First-principles data

r²SCAN run on low-density a-InGaZnO4 (ρ = 4.75 g/cm³), Ga atom (bonded to 4 O; 3.51 Å from the defect) at interstitial H (charge -1; as H on metal; nearest metals Zn at 1.7 Å, In at 2.1 Å, Zn at 2.9 Å, In at 2.9 Å and Ga at 3.3 Å) (remark: not checked against measurements; a learned potential made the glass; usually not the lowest form at this charge; without the cell's charged background, about 0.2 eV higher per unit of positive charge; with the core hole its sign may differ) finished: Ga 1s BE shift (initial state only) vs. mean Ga BE of the defect-free film = -0.69 eV, defect-induced initial-state shift in the Ga 1s binding energy of the same atom = -0.68 eV